Calculations on PbSn4S5 [C2/m] with PET-OMat-S (machine-learned potential) yield a polycrystalline shear modulus in the Voigt-Reuss-Hill approximation of 25.30 GPa, a Hill Young's modulus E_H of 65.54 GPa, a Poisson's ratio (Hill) of 0.295, an aggregate compressional wave velocity V_P of 3.977 km/s, a transverse acoustic velocity v_T in polycrystalline form of 2.143 km/s and a Debye temperature Θ_D from the average sound velocity of 242.3 K.
With DFT (PBEsol), we obtain for SmAsSe [P4/nmm] (-3.6% biaxial strain in the (001) plane) a lattice parameter a of 3.818 Å, a length of lattice vector c of 8.885 Å, a crystal density of 7.803 g/cm^3, an average nearest-neighbor distance of 2.784 Å, a shortest Sm–X distance (X in the first shell) of 2.826 Å and a longest Sm bond length in the first coordination shell of 3.122 Å.